Crystal, Space group, Method, Result
Pd4Ge, #65, DFT (r2SCAN), resistivity–mean free path product along the worst axis 16.6 ×10⁻¹⁶ Ω m²
FrGdO2, #194, DFT (r2SCAN), ∂Eg/∂p 12.8 meV/GPa; calculated band-gap deformation potential dE_g/d ln V -1.02 eV; calculated hydrostatic deformation potential of the lowest direct gap (dE/d ln V) -1.02 eV; slope of ln(magnetic moment) vs. ln(volume) 0.02; K 80.0 GPa
BaCaSi2, #38, DFT (r2SCAN), 11 component of the elastic stiffness tensor in Voigt notation 94.9 GPa; 12 component of the elastic stiffness tensor in Voigt notation 22.5 GPa; 13 component of the elastic stiffness tensor in Voigt notation 20.0 GPa; 22 component of the elastic stiffness tensor in Voigt notation 85.6 GPa; 23 component of the elastic stiffness tensor in Voigt notation 28.9 GPa; 33 component of the elastic stiffness tensor in Voigt notation 44.7 GPa
Ag5SeF4, I4/m, DFT (r2SCAN), avg. Bader charge (Ag) 0.69 e; avg. Bader charge (Se) -0.43 e; avg. Bader charge (F) -0.76 e